DFT results

At the r2SCAN+rVV10 level, 197Au Mössbauer spectroscopy of Bi6AuPd3Sb2 (space group R-3) shows a quadrupole splitting (Au) of -0.13 mm/s.
According to r2SCAN+rVV10 with HSE06 band edges, the palladium self-interstitial (Pd_i) in PdSeO3 (space group P21/m) (in equilibrium with the competing phases the host would decompose into) has a formation energy with Fermi level at valence band top (charge -2) of 7.07 eV.
According to r2SCAN shifted to the HSE06 gap, Sm5Ir2O12 (space group C2/m) has a refractive index at 589 nm (along b) of 0.40, a refractive index at 589 nm (at 11° from c) of 2.05 and a refractive index at 589 nm (at 28° from a) of 2.28.
According to r²SCAN, AlSr3Ge2 (space group Pnma) has a formation energy of -0.6 eV/atom.
According to r²SCAN, Pd5Ni (space group Cmmm) has a formation energy of 0.0 eV/atom.
At the r2SCAN+rVV10 with HSE06 band edges level, the Ge (110) (Fd-3m)/FeSe2 (101) (Pnnm) heterointerface shows a valence offset (film less substrate) of 0.75 eV and a conduction offset (film less substrate) of -0.13 eV.
At the r²SCAN level, Ir2MoTa (space group P4/mmm) shows a field gradient Vzz (Ta) of 0.29 ×10²¹ V/m², a quadrupole coupling size (Ta) of 22.3 MHz, a highest NQR line (Ta) of 4.77 MHz and a field gradient Vzz (Mo) of 2.29 ×10²¹ V/m².
According to r²SCAN, WIrPt (space group Imm2) has a field gradient Vzz (Pt) of -7.85 ×10²¹ V/m² and a field gradient's asymmetry (Pt) of 0.42.